Relaxed structures from a DFT study of Mg on Si's site next to P on C's site in SiC (P63mc)

They can include metastable forms and reference structures, such as a clean host or a free molecule. Learned potentials proposed many of the starting structures, and made any amorphous part.

A periodic cell (C199MgPSi199, charge +1, net moment 2 μB), relaxed in r2SCAN:
400
Lattice="15.3893 0 0 -7.6947 13.3275 0 0 0 20.1545" pbc="T T T"
Si -0.001 0 -0.001
Si 3.076 -0.001 -0.002
Si 6.155 0 0
Si 9.233 0 0
Si 12.313 -0.001 -0.002
Si -1.538 2.666 0
Si 1.537 2.666 0
Si 4.616 2.666 0
Si 7.694 2.666 -0.001
Si 10.772 2.666 0
Si -3.076 5.333 0.002
Si -0.001 5.332 0
Si 3.075 5.333 0.002
Si 6.155 5.332 0
Si 9.233 5.332 0
Si -4.616 7.998 0
Si -1.539 7.997 0
Si 1.538 7.997 0
Si 4.615 7.998 0
Si -6.156 10.662 -0.001
Si -3.079 10.661 0
Si -0.001 10.66 0.002
Si 3.078 10.661 0
Si 6.155 10.662 -0.001
C -0.001 0 1.887
C 3.075 -0.001 1.884
C 6.155 0.001 1.889
C 9.233 0.001 1.889
C 12.313 -0.001 1.884
C -1.538 2.666 1.887
C 1.537 2.666 1.887
C 4.616 2.665 1.889
C 7.694 2.666 1.887
C 10.772 2.665 1.889
C -3.077 5.332 1.889
C -0.001 5.332 1.889
C 3.076 5.332 1.889
C 6.156 5.332 1.889
C 9.233 5.332 1.889
C -4.616 7.998 1.887
C -1.539 7.997 1.889
C 1.538 7.997 1.889
C 4.615 7.998 1.887
C 7.694 7.999 1.884
C -6.157 10.663 1.887
C -3.079 10.661 1.887
C -0.001 10.661 1.889
C 3.078 10.661 1.887
C 6.155 10.663 1.887
Si -0.001 1.776 2.515
Si 3.074 1.775 2.511
Si 6.157 1.779 2.516
Si 9.231 1.779 2.516
Si 12.314 1.775 2.511
Si -1.539 4.443 2.517
Si 1.538 4.443 2.517
Si 4.614 4.444 2.514
Si 7.694 4.441 2.516
Si 10.774 4.444 2.514
Si -3.078 7.109 2.517
Si -0.001 7.108 2.518
Si 3.077 7.109 2.517
Si 6.155 7.112 2.511
Si 9.233 7.112 2.511
Si -4.618 9.774 2.515
Si -1.54 9.773 2.517
Si 1.539 9.773 2.517
Si 4.617 9.774 2.515
Si 7.694 9.775 2.515
Si -6.157 12.439 2.516
Si -3.082 12.438 2.511
Si -0.001 12.437 2.514
Si 3.081 12.438 2.511
Si 6.156 12.439 2.516
C -0.001 1.776 4.41
C 3.071 1.773 4.403
C 6.157 1.778 4.417
C 9.231 1.778 4.417
C 12.317 1.773 4.403
C -1.539 4.442 4.413
C 1.538 4.442 4.413
C 4.615 4.444 4.408
C 7.694 4.441 4.417
C 10.773 4.444 4.408
C -3.079 7.109 4.413
C -0.001 7.108 4.414
C 3.078 7.109 4.413
C 6.156 7.116 4.403
C 9.233 7.116 4.403
C -4.619 9.775 4.41
C -1.54 9.774 4.413
C 1.539 9.774 4.413
C 4.618 9.775 4.41
C 7.694 9.776 4.411
C -6.158 12.438 4.411
C -3.085 12.436 4.403
C -0.001 12.438 4.408
C 3.084 12.436 4.403
C 6.157 12.438 4.411
Si -0.001 0 5.034
Si -1.537 2.664 5.03
Si 1.536 2.664 5.03
Si 4.606 2.662 5.015
Si 7.694 2.666 5.047
Si 10.783 2.662 5.015
Si -3.077 5.332 5.033
Si -0.001 5.332 5.035
Si 3.076 5.332 5.033
Si 6.153 5.343 5.015
Si 9.235 5.343 5.015
Si -4.617 8 5.03
Si -1.539 7.997 5.035
Si 1.538 7.997 5.035
Si 4.616 8 5.03
Si 7.694 8.002 5.03
Si -6.157 10.663 5.034
Si -3.081 10.661 5.03
Si -0.001 10.661 5.033
Si 3.08 10.661 5.03
Si 6.156 10.663 5.034
Si -4.621 13.326 5.03
Si -1.548 13.321 5.015
Si 1.547 13.321 5.015
Si 4.62 13.326 5.03
C -0.001 -0.001 6.925
C -1.534 2.663 6.921
C 1.533 2.663 6.921
C 4.59 2.655 6.896
C 10.798 2.655 6.895
C -3.077 5.332 6.925
C -0.001 5.332 6.925
C 3.076 5.332 6.925
C 6.152 5.359 6.896
C 9.237 5.359 6.895
C -4.617 8.003 6.921
C -1.539 7.997 6.925
C 1.538 7.997 6.925
C 4.616 8.003 6.921
C 7.694 8.002 6.923
C -6.158 10.663 6.925
C -3.084 10.659 6.921
C -0.001 10.661 6.925
C 3.083 10.659 6.921
C 6.156 10.663 6.925
C -4.622 13.325 6.923
C -1.562 13.311 6.896
C 1.561 13.311 6.896
C 4.621 13.325 6.923
C 7.694 2.666 6.992
Si 7.694 0.801 7.508
Si 4.61 0.885 7.544
Si 10.778 0.885 7.544
Si 6.079 3.598 7.508
Si 9.31 3.599 7.509
Si 7.694 6.227 7.543
Si 1.535 0.888 7.554
Si 13.853 0.888 7.554
Si -0.001 3.555 7.551
Si 3.063 3.555 7.55
Si 12.325 3.555 7.55
Si -1.538 6.221 7.555
Si 1.537 6.221 7.554
Si 4.609 6.232 7.55
Si 10.779 6.232 7.55
Si -3.078 8.885 7.551
Si -0.001 8.883 7.555
Si 3.077 8.885 7.551
Si 6.155 8.889 7.554
Si 9.233 8.889 7.554
Si -4.62 11.549 7.554
Si -1.546 11.538 7.55
Si 1.545 11.538 7.55
Si 4.619 11.549 7.554
Si 7.694 11.551 7.555
C 7.694 0.595 9.346
C 5.9 3.702 9.346
C 9.487 3.701 9.345
C 4.612 0.887 9.447
C 10.776 0.887 9.447
C 0 3.558 9.448
C 3.037 3.556 9.448
C 12.352 3.556 9.449
C 7.694 6.225 9.447
C 4.594 6.254 9.448
C 10.794 6.254 9.448
C -3.076 8.884 9.448
C 3.075 8.884 9.448
C -1.558 11.515 9.449
C 1.557 11.515 9.448
C 1.535 0.886 9.453
C 13.854 0.886 9.453
Mg 7.694 2.666 9.495
C -1.536 6.222 9.452
C 1.535 6.222 9.452
C -0.001 8.881 9.452
C 6.156 8.89 9.453
C 9.232 8.89 9.453
C -4.622 11.549 9.453
C 4.621 11.549 9.453
C 7.694 11.551 9.453
Si -1.521 2.658 10.08
Si 1.52 2.658 10.08
Si 4.574 2.661 10.079
Si 10.814 2.662 10.078
Si -3.071 5.336 10.076
Si -0.001 5.332 10.077
Si 3.07 5.336 10.076
Si 6.138 5.371 10.079
Si 9.251 5.37 10.078
Si -4.615 8.017 10.08
Si -1.539 7.996 10.077
Si 1.538 7.996 10.077
Si 4.614 8.017 10.08
Si 7.694 8.006 10.077
Si -3.095 10.65 10.08
Si -0.001 10.654 10.076
Si 3.094 10.65 10.08
Si 6.159 10.665 10.078
Si 9.229 10.665 10.078
Si -4.626 13.323 10.077
Si -1.565 13.293 10.079
Si 1.564 13.293 10.079
Si 4.625 13.323 10.077
Si 7.694 13.323 10.078
P 7.693 2.665 11.833
C -0.001 -0.001 11.968
C -1.522 2.666 11.967
C 1.521 2.666 11.967
C 4.561 2.666 11.972
C 10.827 2.666 11.972
C -3.075 5.333 11.966
C -0.001 5.333 11.965
C 3.074 5.333 11.966
C 6.127 5.379 11.972
C 9.261 5.379 11.972
C -4.608 8.012 11.967
C -1.538 7.996 11.965
C 1.537 7.996 11.965
C 4.607 8.012 11.967
C 7.694 8.005 11.969
C -3.087 10.647 11.967
C 3.086 10.647 11.967
C -6.157 10.663 11.968
C -0.001 10.659 11.966
C 6.156 10.663 11.968
C -4.624 13.324 11.969
C -1.567 13.28 11.972
C 1.566 13.28 11.972
C 4.623 13.324 11.969
Si -0.001 1.774 12.605
Si 3.037 1.774 12.606
Si 12.351 1.774 12.605
Si -1.535 4.444 12.599
Si 1.534 4.444 12.599
Si 4.605 4.449 12.609
Si 10.783 4.449 12.609
Si -3.075 7.112 12.599
Si -0.001 7.108 12.598
Si 3.074 7.112 12.599
Si 6.138 7.145 12.606
Si 9.25 7.145 12.605
Si -4.62 9.776 12.605
Si -1.541 9.769 12.599
Si 1.54 9.769 12.599
Si 4.619 9.776 12.605
Si 7.694 9.78 12.601
Si -6.162 12.436 12.601
Si -3.101 12.406 12.606
Si -0.001 12.427 12.609
Si 3.1 12.406 12.606
Si 6.161 12.436 12.601
Si 5.983 1.678 12.667
Si 9.405 1.678 12.666
Si 7.694 4.641 12.666
C -0.001 1.776 14.498
C 3.068 1.776 14.499
C 6.127 1.761 14.528
C 9.261 1.761 14.528
C 12.32 1.776 14.499
C -1.539 4.443 14.494
C 1.538 4.443 14.494
C 4.617 4.442 14.502
C 10.771 4.442 14.502
C 7.694 4.475 14.528
C -3.078 7.109 14.494
C -0.001 7.108 14.492
C 3.077 7.109 14.494
C 6.152 7.117 14.499
C 9.236 7.117 14.499
C -4.619 9.774 14.497
C -1.54 9.773 14.494
C 1.539 9.773 14.494
C 4.617 9.775 14.497
C 7.694 9.776 14.495
C -6.158 12.438 14.495
C -3.085 12.432 14.499
C -0.001 12.44 14.502
C 3.083 12.432 14.499
C 6.157 12.438 14.495
Si -0.001 -0.001 15.121
Si -1.534 2.667 15.124
Si 1.533 2.667 15.124
Si 4.598 2.668 15.14
Si 7.694 2.666 15.103
Si 10.79 2.668 15.14
Si -3.075 5.333 15.121
Si -0.001 5.333 15.119
Si 3.074 5.333 15.121
Si 6.144 5.346 15.14
Si 9.244 5.346 15.139
Si -4.614 8.001 15.124
Si -1.538 7.996 15.119
Si 1.537 7.996 15.119
Si 4.613 8.001 15.124
Si 7.694 8.003 15.123
Si -6.157 10.663 15.121
Si -3.08 10.657 15.124
Si -0.001 10.658 15.121
Si 3.079 10.657 15.124
Si 6.156 10.663 15.121
Si -4.623 13.325 15.123
Si -1.547 13.311 15.14
Si 1.545 13.311 15.14
Si 4.621 13.325 15.123
C -0.001 0 17.007
C 3.076 0 17.009
C 12.312 0 17.009
C -1.538 2.667 17.009
C 1.537 2.667 17.01
C 4.611 2.668 17.018
C 7.694 2.666 16.995
C 10.778 2.668 17.018
C -3.077 5.332 17.009
C -0.001 5.332 17.006
C 3.076 5.332 17.009
C 6.151 5.335 17.018
C 9.237 5.335 17.018
C -4.616 7.997 17.009
C -1.539 7.997 17.006
C 1.538 7.997 17.006
C 4.615 7.997 17.009
C 7.694 7.998 17.009
C -6.156 10.662 17.007
C -3.078 10.661 17.01
C -0.001 10.661 17.009
C 3.077 10.661 17.01
C 6.155 10.662 17.007
C -1.541 13.322 17.018
C 1.54 13.322 17.018
Si 1.537 0.889 17.639
Si 4.614 0.887 17.643
Si 7.694 0.888 17.638
Si 10.775 0.887 17.643
Si 13.851 0.889 17.639
Si -0.001 3.556 17.639
Si 3.073 3.557 17.644
Si 6.154 3.555 17.638
Si 9.234 3.555 17.638
Si 12.315 3.557 17.644
Si -1.538 6.221 17.638
Si 1.537 6.221 17.638
Si 4.612 6.222 17.644
Si 7.694 6.223 17.643
Si 10.776 6.222 17.644
Si -3.077 8.884 17.639
Si -0.001 8.884 17.638
Si 3.076 8.884 17.639
Si 6.154 8.886 17.639
Si 9.234 8.886 17.639
Si -4.618 11.55 17.639
Si -1.539 11.546 17.644
Si 1.538 11.546 17.644
Si 4.617 11.55 17.639
Si 7.694 11.551 17.638
C 1.538 0.889 19.531
C 4.615 0.888 19.534
C 7.694 0.89 19.532
C 10.773 0.888 19.534
C 13.85 0.889 19.531
C -0.001 3.556 19.532
C 3.076 3.556 19.536
C 6.156 3.554 19.532
C 9.232 3.554 19.532
C 12.312 3.556 19.536
C -1.539 6.22 19.532
C 1.538 6.22 19.532
C 4.615 6.22 19.535
C 7.694 6.221 19.534
C 10.774 6.22 19.535
C -3.077 8.885 19.532
C -0.001 8.885 19.532
C 3.076 8.885 19.532
C 6.154 8.886 19.531
C 9.234 8.886 19.531
C -1.539 11.549 19.536
C 1.538 11.549 19.536
C -4.617 11.55 19.531
C 4.616 11.55 19.531
C 7.694 11.551 19.531
Si 7.694 7.999 20.152

A periodic cell (C199MgPSi199, net moment 1 μB), relaxed in r2SCAN:
400
Lattice="15.3893 0 0 -7.6947 13.3275 0 0 0 20.1545" pbc="T T T"
Si 0 0 0.001
Si 3.078 0 0
Si 6.156 0 0.001
Si 9.235 0.001 0
Si 12.31 0.001 0
Si -1.541 2.667 0.002
Si 1.539 2.665 0
Si 4.616 2.665 0
Si 7.696 2.667 0.002
Si 10.772 2.666 0.001
Si -3.079 5.331 0.001
Si -0.001 5.331 0
Si 6.156 5.331 0
Si 9.234 5.331 0.001
Si -1.539 7.995 0
Si 1.539 7.996 -0.001
Si 4.616 7.996 -0.001
Si 7.694 7.995 0
Si 10.772 7.994 0.003
Si -6.156 10.662 0.001
Si -3.078 10.662 0.001
Si 0.001 10.661 -0.001
Si 3.078 10.662 -0.001
Si 6.154 10.661 -0.001
C 0 0 1.888
C 3.078 0.001 1.887
C 6.155 0 1.888
C 9.235 0.001 1.886
C 12.31 0.001 1.886
C -1.541 2.667 1.888
C 1.539 2.666 1.888
C 4.616 2.666 1.888
C 7.696 2.667 1.888
C 10.772 2.666 1.889
C -3.078 5.331 1.889
C -0.001 5.332 1.886
C 3.078 5.333 1.883
C 6.157 5.332 1.886
C 9.234 5.331 1.889
C -4.617 7.995 1.889
C -1.539 7.996 1.887
C 1.539 7.997 1.886
C 4.616 7.997 1.886
C 7.694 7.996 1.887
C -6.156 10.663 1.889
C -3.078 10.663 1.889
C 0.002 10.661 1.884
C 3.078 10.662 1.887
C 6.153 10.661 1.884
Si -0.002 1.779 2.517
Si 3.078 1.775 2.52
Si 6.157 1.779 2.517
Si 9.234 1.777 2.519
Si 12.311 1.777 2.519
Si -1.539 4.443 2.519
Si 1.539 4.446 2.513
Si 4.616 4.446 2.513
Si 7.694 4.443 2.519
Si 10.772 4.443 2.52
Si -3.078 7.108 2.519
Si 0.001 7.109 2.517
Si 3.078 7.109 2.517
Si 6.155 7.109 2.517
Si 9.233 7.108 2.519
Si -4.617 9.773 2.516
Si -1.536 9.773 2.513
Si 1.54 9.773 2.517
Si 4.616 9.773 2.517
Si 7.691 9.773 2.513
Si -6.154 12.442 2.52
Si -3.08 12.442 2.52
Si 0.003 12.438 2.513
Si 3.078 12.439 2.517
Si 6.152 12.438 2.513
C -0.002 1.779 4.408
C 3.078 1.777 4.417
C 6.157 1.779 4.408
C 9.234 1.777 4.414
C 12.311 1.777 4.414
C -1.539 4.444 4.414
C 7.694 4.444 4.414
C 10.772 4.443 4.415
C 1.539 4.451 4.403
C 4.616 4.451 4.403
C -3.078 7.109 4.414
C 0.001 7.11 4.411
C 3.078 7.11 4.411
C 6.154 7.11 4.411
C 9.233 7.109 4.414
C -4.617 9.774 4.409
C -1.533 9.772 4.405
C 1.54 9.773 4.411
C 4.615 9.773 4.411
C 7.688 9.772 4.405
C -6.154 12.442 4.417
C -3.08 12.442 4.417
C 0.006 12.436 4.402
C 3.078 12.438 4.41
C 6.149 12.436 4.402
Si 9.235 -0.001 5.034
Si 12.309 -0.001 5.034
Si -1.539 2.666 5.038
Si 1.537 2.676 5.024
Si 4.618 2.676 5.024
Si 7.694 2.666 5.038
Si 10.772 2.666 5.038
Si -3.078 5.332 5.037
Si 0 5.334 5.034
Si 3.078 5.334 5.033
Si 6.155 5.334 5.034
Si 9.233 5.332 5.037
Si -4.617 7.997 5.035
Si -1.537 7.997 5.033
Si 1.54 7.997 5.035
Si 4.616 7.997 5.035
Si 7.692 7.997 5.033
Si -3.07 10.659 5.019
Si 0.004 10.662 5.033
Si 3.078 10.662 5.035
Si 6.151 10.662 5.033
Si 9.225 10.659 5.019
Si -1.528 13.325 5.023
Si 7.683 13.325 5.023
Si 3.078 0.003 5.059
C -1.54 2.667 6.927
C 1.534 2.691 6.896
C 4.621 2.691 6.895
C 7.696 2.667 6.927
C 10.772 2.667 6.926
C -3.078 5.333 6.926
C -0.001 5.338 6.921
C 3.078 5.336 6.922
C 6.157 5.338 6.921
C 9.234 5.333 6.926
C -4.617 7.998 6.926
C -1.535 7.996 6.921
C 1.54 7.998 6.925
C 4.615 7.998 6.925
C 7.69 7.996 6.921
C -3.059 10.649 6.9
C 9.214 10.649 6.9
C 0.004 10.66 6.923
C 3.078 10.661 6.924
C 6.151 10.66 6.923
C -1.512 13.318 6.895
C 1.545 13.326 6.921
C 4.61 13.326 6.921
C 7.667 13.318 6.895
C 3.078 0.009 6.983
Si 1.459 0.932 7.538
Si 4.697 0.932 7.538
Si 3.078 3.555 7.547
Si -4.617 11.49 7.499
Si -1.532 11.554 7.546
Si 7.687 11.554 7.546
Si 7.707 0.887 7.559
Si 10.772 0.888 7.555
Si 13.837 0.887 7.559
Si -0.004 3.565 7.558
Si 6.159 3.565 7.558
Si 9.234 3.555 7.557
Si 12.311 3.555 7.557
Si -1.538 6.222 7.553
Si 1.539 6.221 7.555
Si 4.616 6.221 7.555
Si 7.694 6.222 7.553
Si 10.772 6.22 7.556
Si -3.071 8.878 7.551
Si 0.003 8.885 7.555
Si 3.078 8.886 7.556
Si 6.152 8.885 7.555
Si 9.227 8.878 7.551
Si 1.542 11.552 7.555
Si 4.613 11.552 7.555
C 1.307 1.014 9.349
C 4.849 1.014 9.349
C 10.772 0.892 9.45
C 3.078 3.553 9.445
C -1.544 6.226 9.449
C 7.699 6.226 9.449
C -3.062 8.858 9.45
C 9.217 8.858 9.45
C -4.617 11.249 9.354
C -1.531 11.555 9.448
C 7.687 11.555 9.448
Mg 3.078 0.028 9.514
C 7.746 0.887 9.454
C 13.798 0.887 9.454
C -0.023 3.597 9.452
C 6.178 3.597 9.452
C 9.238 3.56 9.452
C 12.307 3.56 9.452
C 1.539 6.224 9.452
C 4.616 6.224 9.452
C 10.772 6.22 9.452
C 0.005 8.886 9.453
C 3.078 8.886 9.453
C 6.151 8.886 9.453
C 1.544 11.55 9.453
C 4.611 11.55 9.453
Si 6.189 0.026 10.056
Si 9.253 0.002 10.076
Si 12.291 0.002 10.076
Si 15.356 0.026 10.056
Si 1.511 2.678 10.053
Si 4.644 2.678 10.053
Si 7.7 2.669 10.07
Si 10.772 2.667 10.073
Si 13.845 2.669 10.07
Si -3.079 5.333 10.074
Si -0.007 5.348 10.076
Si 3.078 5.328 10.071
Si 6.162 5.348 10.076
Si 9.234 5.333 10.074
Si -1.524 7.988 10.078
Si 1.542 7.997 10.076
Si 4.613 7.997 10.076
Si 7.679 7.988 10.078
Si 10.772 7.993 10.076
Si -3.04 10.635 10.086
Si 9.195 10.635 10.086
Si 0.008 10.664 10.075
Si 3.078 10.66 10.076
Si 6.148 10.664 10.075
P -4.617 13.301 11.847
C 6.213 0.001 11.967
C 9.253 0 11.968
C 12.292 0 11.968
C 15.332 0.001 11.967
C 1.51 2.708 11.963
C 4.645 2.708 11.963
C 7.698 2.667 11.965
C 10.772 2.668 11.965
C 13.846 2.667 11.965
C -3.079 5.331 11.965
C -0.009 5.345 11.967
C 3.078 5.336 11.966
C 6.164 5.345 11.967
C 9.235 5.331 11.965
C -4.617 7.994 11.967
C -1.529 7.981 11.967
C 1.54 7.996 11.968
C 4.615 7.996 11.968
C 7.685 7.981 11.967
C -3.046 10.612 11.977
C 9.201 10.612 11.977
C 0.008 10.658 11.969
C 3.078 10.661 11.968
C 6.147 10.658 11.969
Si -0.008 1.78 12.602
Si 6.164 1.78 12.602
Si 9.237 1.778 12.596
Si 12.308 1.778 12.596
Si 3.078 1.967 12.645
Si -1.541 4.444 12.595
Si 7.697 4.444 12.595
Si 10.772 4.442 12.595
Si 1.522 4.47 12.595
Si 4.633 4.47 12.595
Si -3.076 7.104 12.597
Si 0.004 7.107 12.601
Si 3.078 7.11 12.596
Si 6.152 7.107 12.601
Si 9.231 7.104 12.597
Si -1.514 9.74 12.605
Si 7.669 9.74 12.605
Si -4.617 9.764 12.609
Si 1.544 9.77 12.598
Si 4.611 9.77 12.598
Si 0.038 12.44 12.598
Si 3.078 12.438 12.602
Si 6.117 12.44 12.598
Si -6.334 12.342 12.667
Si -2.9 12.342 12.667
C 0 1.775 14.501
C 3.078 1.804 14.518
C 6.156 1.775 14.501
C 9.234 1.777 14.494
C 12.31 1.777 14.494
C -1.54 4.443 14.493
C 1.536 4.449 14.495
C 4.62 4.449 14.495
C 7.695 4.443 14.493
C 10.772 4.443 14.492
C -3.078 7.108 14.494
C 0.001 7.108 14.497
C 3.078 7.108 14.493
C 6.154 7.108 14.497
C 9.233 7.108 14.494
C -4.617 9.775 14.503
C -1.532 9.765 14.5
C 1.541 9.771 14.495
C 4.614 9.771 14.495
C 7.687 9.765 14.5
C -6.188 12.42 14.533
C -3.046 12.42 14.533
C 0.01 12.437 14.497
C 3.078 12.437 14.498
C 6.146 12.437 14.497
Si 6.175 0.001 15.138
Si 9.238 0.001 15.121
Si 12.306 0.001 15.121
Si 15.37 0.001 15.138
Si 1.529 2.676 15.132
Si 4.626 2.676 15.132
Si 7.697 2.666 15.118
Si 10.772 2.666 15.116
Si 13.847 2.666 15.118
Si -0.002 5.332 15.12
Si 3.078 5.334 15.118
Si 6.158 5.332 15.12
Si 9.234 5.33 15.116
Si 12.311 5.33 15.116
Si -1.537 7.991 15.122
Si 1.54 7.996 15.118
Si 4.615 7.996 15.118
Si 7.692 7.991 15.122
Si 10.772 7.993 15.12
Si -3.069 10.646 15.139
Si 9.225 10.646 15.139
Si 0.006 10.66 15.121
Si 3.078 10.661 15.119
Si 6.149 10.66 15.121
Si -4.617 13.325 15.097
C 3.078 -0.001 16.994
C 6.162 0.001 17.019
C 9.235 0.001 17.009
C 12.31 0.001 17.009
C 15.382 0.001 17.019
C 1.535 2.668 17.014
C 4.62 2.668 17.014
C 7.696 2.666 17.008
C 10.772 2.666 17.006
C 13.848 2.666 17.008
C -3.079 5.33 17.006
C -0.002 5.33 17.008
C 3.078 5.331 17.006
C 6.157 5.33 17.008
C 9.234 5.33 17.006
C -1.539 7.994 17.01
C 1.539 7.996 17.006
C 4.616 7.996 17.006
C 7.695 7.994 17.01
C 10.772 7.994 17.009
C -3.076 10.655 17.019
C 0.001 10.661 17.008
C 3.078 10.661 17.007
C 6.154 10.661 17.008
C 9.232 10.655 17.019
Si 1.538 0.888 17.637
Si 4.617 0.888 17.637
Si 7.699 0.891 17.644
Si 10.772 0.89 17.638
Si 13.846 0.891 17.644
Si -0.004 3.555 17.642
Si 3.078 3.556 17.64
Si 6.159 3.555 17.642
Si 9.235 3.554 17.637
Si 12.31 3.554 17.637
Si -1.54 6.218 17.638
Si 1.538 6.219 17.637
Si 4.617 6.219 17.637
Si 7.695 6.218 17.638
Si 10.772 6.217 17.637
Si -3.078 8.88 17.644
Si 0 8.883 17.638
Si 3.078 8.885 17.637
Si 6.155 8.883 17.638
Si 9.233 8.88 17.644
Si -4.617 11.55 17.638
Si -1.536 11.549 17.642
Si 7.691 11.549 17.642
Si 1.54 11.551 17.638
Si 4.615 11.551 17.638
C 1.539 0.888 19.531
C 4.616 0.888 19.531
C 7.696 0.89 19.536
C 10.772 0.89 19.532
C 13.849 0.89 19.536
C -0.002 3.554 19.534
C 3.078 3.555 19.532
C 6.157 3.554 19.534
C 9.234 3.555 19.532
C 12.31 3.555 19.532
C -1.54 6.219 19.532
C 1.538 6.219 19.53
C 4.617 6.219 19.53
C 7.695 6.219 19.532
C 10.772 6.219 19.532
C -3.079 8.883 19.536
C 0 8.884 19.531
C 3.078 8.885 19.531
C 6.156 8.884 19.531
C 9.234 8.883 19.536
C -1.538 11.55 19.534
C 7.693 11.55 19.534
C -4.617 11.551 19.532
C 1.539 11.551 19.531
C 4.616 11.551 19.531
Si 3.078 5.332 20.152
